DFT results

Compound & Symmetry & Case & Method & Result \\
\hline
orthorhombic Fe$_2$PtPd$_3$Ni$_2$ & Pmm2, no. 25 & +0.8% (001) biaxial strain & SevenNet-l3i5 (machine-learned potential) & volume per atom 13.7 Å^3/atom \\
lacunar spinel Mo$_4$AlS$_8$ & F-43m, no. 216 & +0.75% (001) biaxial strain & DFT (PBE) & max. atomic spin moment m$_s$ 0.000 μ_B \\
MgHfSi2O7 & C2 & - & MACE-MPA-0 (machine-learned potential) & lowest zone-center optical phonon frequency (negative if imaginary) -31.28 cm^-1 \\
wurtzite GaN & P6$_3$mc, no. 186 & uniaxially strained by -0.5% along [11-20] & DFT (PBE) & mean transverse strain ε$_{trans}$ 0.115 % \\